DFT results

Formula, Symmetry, Case, Functional, Remark, Enthalpy of formation [eV atom⁻¹]
AgIn2Te3I, "Cm, No. 8", -, MACE-MPA-0 (machine-learned potential), -, -0.40
ordered Zr1.75Ti0.25Si, "Amm2, No. 38", -, PET-OMat-S (machine-learned potential), -, -0.75
TeSO4, "Ima2, No. 46", -, MACE-MPA-0 (machine-learned potential), -, -1.23
NbMoS2Se2, "Imm2, No. 44", -, DFT-LDA, doubtful: it includes the strain energy of another functional's geometry, -0.96
ordered Mg4PdAg2Sn0.5Si0.5, "C2/m, No. 12", -, DFT (PBEsol), -, -0.31
Ag8Ga2Sb, "C2/m, No. 12", -, DFT (PBEsol), -, -0.01
InPd4Sb3, "Imm2, No. 44", -, DFT (PBEsol), -, -0.47
ZrIr4Sn6, "I-42m, No. 121", -, SOGGA, doubtful: it includes the strain energy of another functional's geometry, -0.31
YRh2Ga2, P4/nmm, -, DFT (PBEsol), -, -0.80
MgAs3P, "Pc, No. 7", -, SCAN+rVV10, doubtful: it includes the strain energy of another functional's geometry, -0.29
Ta5TiC5Si, "Cm, No. 8", -, PET-MAD-S 1.6 (machine-learned potential), -, -0.60
bulk Janus 2H-MoSSe, -, "free-standing 2D crystal, 1 layer", rev-vdW-DF2, -, -0.78
V11Ru, "Immm, No. 71", -, SOGGA, doubtful: it includes the strain energy of another functional's geometry, -0.11
MgCd7Ga, "Fmm2, No. 42", -, HSE06 hybrid DFT, -, -0.01
Sc2ZrAl6, "P6/mmm, No. 191", -, optB86b-vdW, doubtful: it includes the strain energy of another functional's geometry, -0.49
CoCu2, "P2/m, No. 10", -, PET-OMat-S (machine-learned potential), -, 0.13
Au7In2Ga2, "C2/m, No. 12", -, SevenNet-0 (machine-learned potential), -, -0.17
Ti5Al11, "Pmm2, No. 25", -, r2SCAN meta-GGA, -, -0.20
BaLaAl2Ge2, "P-3m1, No. 164", -, r²SCAN+SOC, doubtful: it includes the strain energy of another functional's geometry, -0.67
YSc3Al4, "Im-3m, No. 229", -, DFT-LDA, doubtful: it includes the strain energy of another functional's geometry, -0.44
ordered Hf0.5Ti1.5Pt3, "Amm2, No. 38", -, DFT (PBEsol), -, -0.95
V2PdAgS4, "P-3m1, No. 164", -, DFT (PBEsol), -, -0.81
GaScO3, "R3c, No. 161", -, WC, -, -2.74
CaNi2Pd2Ga6, "Amm2, No. 38", -, AM05, doubtful: it includes the strain energy of another functional's geometry, -0.53